{"formula": "NaCaPr6Ni16In16(001) surface", "sg": "C2/m", "xc": "DFT-r2SCAN", "remark": "on the NaCa side of (001), C next to In, Ni and Pr, O to Ca, In and Na", "r2SCAN final-state (FS) energy of CO split into neighbouring adsorbates [eV]": -1.46}